We ran GGA-PBE on aluminum phosphide (space group #216) (at the lattice parameters of AlAs) (remark: without LO-TO splitting) and found that its maximum zone-center phonon frequency (no LO-TO splitting) is 368 cm-1. Experimentally, unstrained AlP (F-43m) has a zone-centre TO phonon of 54.6 meV, or 440 cm⁻¹ (300 K).
We ran GGA-PBEsol on MgGeN2 (space group P3m1) (+1% biaxial strain in the (0001) plane, other dimensions held) (remark: without LO-TO splitting) and found that its maximum zone-center phonon frequency (no LO-TO splitting) is 803 cm-1.